Calculated properties

transition-state theory on ωB97M-V//r2SCAN+rVV10 run on amorphous WO3 with 4.1 OH per nm² (a model of tungsten's native oxide), reaction HfCp(OMe)3 → Hf(C5H5)(OMe)2* + OMe* (HfCp(OMe)3 = (cyclopentadienyl)trimethoxohafnium), 1.46 nm² cell, gas at 10 Pa (remark: r2SCAN+rVV10 missed its lab check on sticking probabilities; a lower path may exist; a structure isn't fully relaxed; one patch of a glass that a learned potential made; other bonds change too; the adsorbed molecule has a nearly broken bond; with estimated vibrations) finished: log10 of the rate constant from the adsorbed state in s⁻¹ at 250 °C = 7.9
PBEsol + Boltzmann transport run on CsCl-type RuAl(110) roughened by a compact island of about half a monolayer of its own atoms, slab supercell with a 101 Å² surface area per side (remark: the same calculation in r2SCAN missed its lab check on pure metals) finished: surface diffuseness 1 − p (0 = fully specular) = 0.749, dρ/d(1/t) per surface in the thick-film limit, averaged over transport directions = 8.14 μΩ cm nm, (ρ_film − ρ_0)·t/2 for a thick film with two identical surfaces, j ∥ [001] = 4.22 μΩ cm nm, (ρ_film − ρ_0)·t/2 for a thick film with two identical surfaces, j ∥ [1-10] = 12.06 μΩ cm nm
r2SCAN run on SiGe (F-43m) with Ga on 0.926% of the Ge sites (2.2×10²⁰ cm⁻³), ordered alloy, periodic array of neutral dopants, at the undoped r2SCAN lattice, site symmetry -43m (remark: not checked against measurements) finished: avg. NN bond length at the Ga atom = 2.382 Å, Ga off-center displacement = 0.00 Å, mean undoped-host bond length at the substitution site = 2.402 Å
r2SCAN+rVV10 run on rutile-type TiO₂ with 1 Be and 2 Ta substituted on the Ti sublattice per 8-formula-unit cell, space group Cm, lowest-energy configuration sampled, fully relaxed at zero pressure (remark: not checked against measurements; the rutile cell is partly reconstructed) finished: average distance from Ta to its bonded neighbors = 1.973 Å, minimum Ta bond distance d_min = 1.886 Å, effective coordination number of Ta = 5.7, largest tantalum shift from the ideal position = 0.17 Å, average distance from Ti to its bonded neighbors = 1.942 Å, minimum Ti bond distance d_min = 1.808 Å
r2SCAN molecular dynamics run on clean Si(100) (p(2×2), buckled dimers), one impact of a neutral 50 eV Ar atom, incident at 30° from the normal, on a line that passes 0.40 Å from Si 0.7 Å below the top and 1.33 Å from Si 1.4 Å below the top, slab at 0 K, depths below the host's highest atom, negative above it (remark: one trajectory, not a mean) finished: potential energy change at 243.5 fs = 17.38 eV, potential energy change at 369.5 fs = 12.73 eV
r2SCAN+rVV10 run on an antiparallel bilayer of PtSe2 in AbC AcB stacking, at -2% biaxial strain, sites lettered from the bottom, anions in capitals (remark: not checked against measurements) finished: d_int (distance between the layers' facing atomic planes) = 3.062 Å, ΔV (top vacuum − bottom vacuum) = 72.8 mV, interlayer shear frequency ω_S in the rigid-layer model = 15.5 cm⁻¹, interlayer breathing frequency ω_LB in the rigid-layer model = 23.7 cm⁻¹, change in average atomic-site electrostatic potential from the bottom layer to the top layer = 64.4 mV, interlayer charge transfer (electrons moved from the lower to the upper layer) = -2.36 ×10¹² cm⁻²
r2SCAN run on beta-gallia (#12), pair made of a carbon-on-oxygen substitution and a calcium-on-gallium substitution (C_O–Ca_Ga), charge 0, at a 6-fold site of Ga and a 3-fold site of O, C1 symmetry, local vibrational mode: the only one, mainly a stretch of O-C (remark: its lab check passed, but had no case like this) finished: harmonic vibrational frequency = 981 cm⁻¹, harmonic vibrational wavenumber after ¹²C → ¹³C isotopic substitution of the defect's C = 957 cm⁻¹, harmonic vibrational frequency with ¹⁸O substituted for ¹⁶O at an O site 1.43 Å from the defect C atom = 963 cm⁻¹
r2SCAN-D4//ωB97X-D3(BJ) run on gas-phase dissociation AlMe2Ph → AlMe2 + Ph (remark: not checked against measurements) finished: bond strength (BDE, 0 K) = 3.71 eV
transition-state theory on ωB97M-V//r2SCAN+rVV10 run on fluorinated (-111) surface of monoclinic ZrO₂ with 18.0 F atoms per nm², ligand transfer F* + AlCl(CH3)2 → Cl* + AlF(CH3)2, which hands Cl to a top Zr atom (originally bonded to 5 F and 3 O), cell area 1.33 nm² (remark: r2SCAN+rVV10 missed its lab check on barriers; a higher saddle may lie on the way; the barrier may be largely the molecule's release from another site; the products lie above the transition state; the starting site has a lower form; the surface is metastable, as it has a lower form) finished: log10 k_ads→TS (s⁻¹) at 150 °C, adsorbed state as reactant = 4.1, log10 k_ads→TS (s⁻¹) at 250 °C, adsorbed state as reactant = 5.8, log10 k_ads→TS (s⁻¹) at 350 °C, adsorbed state as reactant = 7.0
r2SCAN+rVV10 run on wurtzite AlN alloyed with Sc at 41.7% of the cation sites, (0001) film, +3% biaxial strain, one Al₂₈Sc₂₀N₄₈ SQS finished: average Bader charge of Al = 2.49 e, average Bader charge of Sc = 1.89 e, average Bader charge of N = -2.24 e
RPBE run on orthorhombic Pt₂MgCa₂ (#71) (remark: not checked against measurements) finished: electron-phonon coupling parameter = 0.202, transport e-ph coupling strength in the a direction, λ_tr,a = 0.197, b-axis transport EPC constant = 0.206, transport EPC constant λ_tr (c axis) = 0.184, ω_log = 12.2 meV
LDA run on a parallel bilayer of CdI2-type ZnCl2 on H-MoTe2 in AbA BcA stacking, sites lettered from the bottom, anions in capitals, strained to a common lattice (remark: not checked against measurements) finished: VB edge position relative to E_vac on the upper side = -5.020 eV, E_C − E_vac,top = -3.758 eV
PBE0-D3(BJ)/SMD//B3LYP-D4 run on TaO(OH)₂–OTaO(OH)₂ + H₃O⁺(aq) (Ta–O acid hydrolysis, Ta₂O₅ cluster model), 3 additional explicit water molecules, 1 M etchant, hydrolysis (remark: this method missed its lab check; includes the metal's uptake of water; the metal may hold too few waters; forms with a further bridge, which can be much lower, were left out) finished: G(reactant complex) − G(separated reactants) at 25 °C = -61.4 kJ mol⁻¹, Gibbs energy of activation Δ‡G from separated reactants (tantalum–oxygen bond cleavage, T = 25 °C) = 10.2 kJ mol⁻¹, Gibbs free energy of the product complex relative to the separated reactants at 25 °C = -0.1 kJ mol⁻¹
r2SCAN+rVV10 run on clean GaN(10-10), reaction N2H4(g) → NH2* + NH2* (dissociative adsorption; NH2 goes to the Ga atom and NH2 to the N atom) at two top atoms that surface each other across a trough (bare Ga and bare N), 1.32 nm² cell (remark: not checked against measurements) finished: E_ads before reaction (negative = bound) = -2.18 eV, reaction energy ΔE, separated reactants → product = -1.70 eV
r2SCAN-D4/SMD//B3LYP-D4 with no outer waters run on aqueous conversion of [Cd(C2H6O7P2)(H2O)4] (octahedral, singlet, ligand bound by 2 phosphoryl O, protonated at alcohol O and phosphoryl O ×2) to [Cd(C2H6O7P2)(H2O)3] (trigonal bipyramidal, singlet, ligand bound by 2 phosphoryl O, protonated at alcohol O and phosphoryl O ×2), balanced by liquid water; ligand, in any protonation state: 1-hydroxyethane-1,1-diphosphonate (remark: not checked against measurements) finished: standard Gibbs energy change (ΔG°, 25 °C) = 12.0 kJ mol⁻¹
RPBE//r2SCAN+rVV10 run on hydroxylated monoclinic HfO₂(-111) with 2.3×10¹⁴ cm⁻² terminal and 2.3×10¹⁴ cm⁻² bridging OH groups, reaction O-H* + Ta(NtBu)(NEt2)3 → O-Ta(NtBu)(NEt2)2* + HNEt2 (first ligand exchange), surface supercell of 1.31 nm² (remark: r2SCAN+rVV10 missed its lab check on barriers) finished: ΔE‡ (from the adsorbed state) = -0.10 eV, transition state energy with respect to the isolated reactants = 1.54 eV, reverse barrier height with respect to the products in their adsorbed state = 0.41 eV, E_a,overall incl. desorption (largest energy increase from any state to a later one) = 1.64 eV